Calculated properties

Compound, Functional, Computed band gap [eV]
simple cubic BiBaO3, HSE06, 0.0